[LDA] HfO2 in the antipolar Pbca structure, dual-substituted on the cation sublattice with 6.25% Y and 6.25% Nb, clamped to the polar phase's (001) plane at -2% biaxial strain, in its own lowest orientation, one quasi-random Hf28Y2Nb2O64 cell (remark: not checked against measurements): calculated VBM–CBM gap (counting any defect levels) = 3.17 eV
[PBEsol ΔSCF on r²SCAN+rVV10 geometries] a-Si2N2O terminated by NH2 (1.7 nm⁻²), OH (3.4 nm⁻²) and NH (3.4 nm⁻²), Cl atom (bonded to Zr; one of 4 alike) of intact adsorbed ZrCl4, coverage 0.85 per nm² (remark: not checked against measurements; one small patch, and a learned potential made the glass; the surface is metastable, as it has a lower form): EB(Cl 2p3/2) − EB(Cl 2p3/2, Cl bonded to Zr in ZrCl4 gas) = -2.37 eV
[rev-vdW-DF2] CH3 adsorbed on Si-terminated NiSi2(111) precovered with 15.6 Si per nm², 1.15 nm² cell (remark: the surface itself rearranges; the layer rearranges into a lower form than its reference): minimum bond length from adsorbed-species carbon to surface silicon = 1.89 Å, C–H bond distance in the adsorbate = 1.10 Å
[rev-vdW-DF2] pristine Ni(111), ordered monolayer of the phosphonic acid C6H7O3P (R-PO(OH)2 → RPO3* + H2, R = phenyl), 3.21 molecules per nm², 1 per cell (remark: this kind of calculation missed its lab check; such tilts were far too large): θ_tilt of the chains (vs surface normal) = 10 °
[HSE06] alpha-Al2O3, Cu_i-N_O, charge -1, spin 1/2, about C1 symmetry, nucleus: O with 4 Al at 1.87 to 1.99 Å, 1.91 Å from the atom with the most spin (remark: this charge is never the stable one): smallest-magnitude principal value of the ¹⁷O hyperfine tensor = -24.3 MHz, ¹⁷O HFC principal value Aii (second largest in magnitude) = -24.3 MHz, principal component of A(¹⁷O) with the largest absolute value = -30.7 MHz, core contribution to the ¹⁷O Fermi contact term = 1.01 MHz
[r²SCAN with a full core hole] a-GaZnO (Ga:Zn = 1:5), O atom (neighbours Zn at 1.92 Å (which has 4 O), Zn at 1.97 Å (4 O), Zn at 1.98 Å (5 O), Zn at 2.25 Å (5 O)), defect-free, quenched sample 7, rearranged to a lower form, 1 eV broadening, energy scale calibrated to ZnO's measured peak (remark: not checked against measurements; a learned potential made the glass): O K-edge absorption intensity at the top of peak 1 of 2 (as a cross section) = 1.21 Mb, O K-edge absorption cross section at the 2nd of 2 peaks = 0.63 Mb
[r²SCAN ΔSCF on r²SCAN+rVV10 geometries] hydroxylated monoclinic ZrO2(-111) surface (4.5 bridging OH/nm²), C atom (bonded to 2 F and C) of intact adsorbed hexafluorobutadiene, coverage 0.75 per nm² (remark: its lab check passed, but had no case like this): C 1s binding energy (referenced to the vacuum level of the adsorbate-free surface, calibrated to one measured line) = 294.20 eV
[r2SCAN] a-InGaO (In:Ga = 1:2), O atom (bonded to 3 In and 1 Ga; to 2 In and 1 Ga without the defect; 2.42 Å from the defect) at interstitial H (charge -1; as a hydroxyl; nearest metals Ga at 2.3 Å, Ga at 2.5 Å, In at 2.5 Å, Ga at 2.9 Å and In at 3.0 Å) (remark: such values missed their lab check; a learned potential made the glass; metals trap two of the electrons, and in HSE06 such forms are almost never as stable as charge +1; includes a lasting rearrangement of the glass): oxygen-17 quadrupolar coupling C_Q = -3.99 MHz, quadrupolar asymmetry parameter ηQ = 0.46
[r2SCAN] layered hexagonal (held flat) GaN with Li on 12.5% of the cation sites and Si on 25% of the cation sites, stress-free, one quasi-random Ga30Si12Li6N48 cell (remark: not checked against measurements): relative energy (wurtzite phase = 0) = 419.5 meV per formula unit
[DD-PBE0 on HSE06 geometries] wurtzite AlN (space group P63mc), Ca on Al's site next to Ti on Al's site, charge -1, spin 1/2, about Cs symmetry, nucleus: Al with 4 N at 1.84 to 1.90 Å, 3.16 Å from the atom with the most spin, mean of 2 alike (remark: the isotropic part lacks core polarization): ²⁷Al isotropic hyperfine coupling constant = 9.56 MHz, axial part b of the aluminum-27 hyperfine interaction (A∥ = A_iso + 2b) = 0.98 MHz
[ωB97M-V/SMD//B3LYP-D4] Nb–O bond cleavage in NbO(OH)2-ONbO(OH)2 (a cluster model of Nb2O5) by HF in aqueous solution, 3 further explicit waters, etchant at 1 mol/L, a path on which the metal first binds the new group (remark: this method missed its lab check; the change with temperature is unreliable; the metal has fewer neighbors than in many solids, so may react far more easily than its film; the metal may hold too few waters; ωB97M-V's barriers on metals are below measured ones; forms with a further bridge, which can be much lower, were left out): overall free-energy barrier ΔG‡ (80 °C, largest climb from the reactants or any earlier minimum) = 37.9 kJ mol⁻¹, decadic logarithm of the Eyring–Polanyi rate per bond in s⁻¹ at 80 °C with etchant at 1 mol dm⁻³ = 7.3
[DD-RSH-CAM] ordered Ga0.25Al0.75P (space group No. 215), Hf_Ga center, an ordered alloy (remark: spin-orbit coupling matters here, and is left out; less sure for a partly filled d or f shell; this method missed its lab check): trap level Et − Ev (0/+1) = 2.05 eV, trap depth Ec − Et (0/+1) = 0.41 eV
[r2SCAN] wurtzite GaN (space group P63mc), P on N's site next to interstitial F, net spin 0 μB at charge +3 and 1 μB at charge +2, in a metastable form at charge +2 (remark: it has rearranged away from the named sites; one charge is never the lowest (negative U); such energies were too low in their lab check): E_opt (vertical), electron photoionization to the conduction band from charge +2 = 1.68 eV, Eem^vert (h⁺ capture, initial q = +2) = 0.68 eV
[ωB97M-V//r²SCAN+rVV10] α-quartz SiO2(0001) carrying 9.7 F per nm², etch step (*O)SiF3 + Cl2(g) → *OCl + SiClF3(g) (Cl2 breaking the last Si-O back bond; once the site has reacted with 1 HF), 1.44 nm² cell (remark: r2SCAN+rVV10 missed its lab check on barriers; a lower path may exist): barrier height measured from the adsorbed state = 3.33 eV, transition-state energy relative to the separated reactants = 3.10 eV, reverse barrier from the adsorbed products = 1.82 eV, largest cumulative energy rise from any state to a later one on the reaction and desorption pathway = 3.33 eV
[r2SCAN] ZnSe (F-43m) at a substitutional Ga doping level of 3.4×10²⁰ cm⁻³ (Zn-site dopant fraction x = 1.56%), periodic array of neutral dopants, at the undoped r2SCAN lattice, no spin-orbit coupling (remark: not checked against measurements): energy shift of the top of the valence band on doping, with the cores of the host atoms lined up = -0.017 eV, fraction of spectral weight preserved at the valence band edge = 99 %, fraction of the valence band edge state on gallium = 0.1 %, doping-induced conduction band edge shift (aligned at the host cores) = -0.100 eV, spectral weight retained by the conduction band edge = 90 %, Ga contribution to the conduction band minimum = 7.2 %
[r2SCAN] Co1 O2 Pt1 (space group No. 166), delafossite structure, in shear on (0001) along [0-110], other stresses relaxed (remark: run without spin, though a magnetic state lies lower at the highest stress): interatomic distance of the most elongated Pt-O neighbor pair at 38.5% applied shear strain = 2.258 Å